First-principles data

According to DFT-r2SCAN, double perovskite Gd₂ZnTiO₆ (temp. 300 K) has a lattice thermal conductivity along the a axis within a single 100 nm grain of 2.6 W/(m·K), an intragrain lattice thermal conductivity along b for a grain size of 100 nm of 2.4 W/(m·K) and an intragranular κ_lat along the c axis (grain size 100 nm) of 2.6 W/(m·K).
According to DFT-r2SCAN, CaB2O4 (Pbcn) has a distance between the nearest boron and oxygen atoms of 1.32 Å and a distance between the nearest calcium and oxygen atoms of 2.33 Å.
According to HSE06 + SOC, p-type carriers in Sr₂Al₂SiO₇ (P2₁) (remark: The holes are so heavy that they may hop rather than move in bands, which the calculation assumes) has a thermoelectric power (TEP) at 600 K with doping of 1e+18 per cubic centimetre of 781 μV/K, a thermoelectric power (TEP) at 600 K with doping of 1e+19 per cubic centimetre of 582 μV/K, a thermoelectric power (TEP) at 600 K with doping of 1e+20 per cubic centimetre of 384 μV/K and a thermoelectric power (TEP) at 600 K with doping of 1e+21 per cubic centimetre of 186 μV/K.
At the r²SCAN+rVV10 and HSE06 level, Mg₂MnSe₃ (Imm2) shows a C11 of 78.6 GPa, a C12 of 31.7 GPa, a C13 of 46.0 GPa, a C22 of 78.8 GPa, a C23 of 46.5 GPa and a C33 of 64.6 GPa.